Calculated properties

Task: estimate the r²SCAN+rVV10 result for the (0001) surface plane of magnesium indium telluride MgInTe₂ (R3̄m).
Answer: surface energy 0.11 J/m2

Task: estimate the r²SCAN result for the (312) surface plane of cobalt digermanide (CoGe₂) (I4/mcm).
Answer: surface energy 1.09 J/m2

Task: estimate the r²SCAN result for Cr2GeC (R-3m).
Answer: net moment 0.00 μB/atom

Task: estimate the HSE06 result for the hafnium zinc arsenide HfZnAs₂ (I4̄2d).
Answer: net moment 0.00 μB/atom

Q: What does PBEsol give for BiVO4 (P3221)?
A: The theoretical band gap is 2.55 eV.

Task: estimate the r²SCAN+rVV10 result for a (102)-oriented ordered Ga₀.₃₇₅Al₀.₆₂₅Sb surface (P4̄).
Answer: surface energy 0.73 J/m2

Q: What does G₀W₀@r²SCAN (with r²SCAN's spin-orbit coupling added) give for GaSbO4 (P21/c)?
A: The theoretical least direct gap by G0W0 with spin-orbit coupling is 3.75 eV and the theoretical excess of the least direct gap over the band gap by G0W0 with spin-orbit coupling is 0.00 eV.

Task: estimate the r²SCAN result for the sodium beryllium aluminum oxide NaBe₂AlO₄ (R3̄m).
Answer: shear modulus 133 GPa and Young's modulus 320 GPa

Q: What does r²SCAN give for Bi₁₂GeO₂₄RuY₂ (R3̄)?
A: The shear modulus is 30 GPa and the Young's modulus is 78 GPa.

Task: estimate the r²SCAN result for the platinum titanium nitride Pt₂Ti₉N₈ (I4/mmm).
Answer: density 7.71 g/cm³, energy above competing phases 87 meV/atom, cohesive energy 6.54 eV/atom and states at Fermi level 0.40 per eV per atom

As measured, Ni3Si2 (Cmc21) has a Young's modulus of 166.77 GPa.
Q: What does r²SCAN give for the nickel silicide Ni₃Si₂ (Pnma)?
A: The shear modulus is 87 GPa and the Young's modulus is 227 GPa.

Task: estimate the r²SCAN result for the Fe-Ga compound FeGa₄ (Im3̄m).
Answer: density 6.53 g/cm³, energy above competing phases 5 meV/atom, cohesive energy 3.28 eV/atom and states at Fermi level 0.29 per eV per atom

Q: What does r²SCAN give for Fe₂Ge₂SiZr₃ (Cmcm)?
A: The energy of formation is -0.65 eV/atom.

Task: estimate the r²SCAN result for Ti8Ge3N6 (P-6m2).
Answer: volume 11.5 Å³/atom

Q: What does r²SCAN give for BaLaRu₂SeSnZr₃ (P4/nmm)?
A: The density is 6.84 g/cm³, the energy above competing phases is 35 meV/atom, the cohesive energy is 5.65 eV/atom and the states at Fermi level is 0.26 per eV per atom.

Q: What does r²SCAN give for CaSiAs2 (I-42d)?
A: The net moment is 0.00 μB/atom.